HSE06 predicts that a Zn dopant on an Au site (Zn_Au) (site 2 of 4) in trigonal Au₄AgCu₂Sn₅ (P3m1, No. 156) (1/12 substitution) has a density of states within about 0.4 eV of the Fermi level of 0.332 states/eV per atom.